According to DFT-HSE06, trigonal AgTlGeH6 in P312, No. 149 has a calculated band gap Eg of 0.00 eV. According to HISS, tetragonal BaGa2Sb in P4mm, No. 99 has a calculated band gap Eg of 0.00 eV.